[r²SCAN] B3Fe7 [P63mc]: saturation magnetization = 1.97 T, degree of spin polarisation at the Fermi energy = -13 %
[r²SCAN] Ge6Hf2Nb [C222]: volume = 17 Å³/atom